bare RuAl(110), surface Ru atom (bonded to 6 Al and 4 Ru, and to N of the adsorbate; level with the adsorbate-free surface's top heavy atom; one of 2 alike) beside intact adsorbed NH, coverage 1.00 per nm² / RPBE ΔSCF on r²SCAN+rVV10 geometries (remark: its lab check passed, but had no case like this) / core-level Ru 3d5/2 binding-energy shift (relative to the substrate's own line): 0.34 eV